According to r2SCAN meta-GGA, the (213) facet of alpha-ThSi2-type SrSi$_{2}$ has a surface energy σ of 0.7 J/m^2.

According to r2SCAN meta-GGA, the (100) facet of orthorhombic V$_{20}$FeSi$_{4}$C$_{7}$ (Cmm2) has a surface energy σ of 2.8 J/m^2.

According to r²SCAN+rVV10, the (110) facet of orthorhombic Ag$_{2}$SiSeS$_{2}$ (Imm2) has a surface energy σ of 0.5 J/m^2.

At the r²SCAN+rVV10 level, orthorhombic SrYCuTe3 (011) (Cmcm) shows a surface energy σ of 0.5 J/m^2.

At the r²SCAN+rVV10 level, the (100) facet of chalcopyrite MgSnP$_{2}$ shows a surface energy σ of 1.0 J/m^2.

According to r2SCAN meta-GGA, the (001) facet of tetragonal Sc$_{4}$TiCo$_{5}$ (P4/mmm) has a surface energy σ of 2.1 J/m^2.

At the r²SCAN+rVV10 level, the (11$\bar{1}$) facet of triclinic C$_{4}$P$_{2}$F$_{12}$ (P$\bar{1}$) shows a surface energy σ of 0.1 J/m^2.

According to r2SCAN meta-GGA, the (321) facet of B20 TcSi has a surface energy σ of 2.6 J/m^2.